rhombohedral cadmium tin antimonide CdSnSb2 in R3m, biaxially strained by -1.5% in the (0001) plane by DFT (PBE) → mean atomic volume 36.3 Å³/atom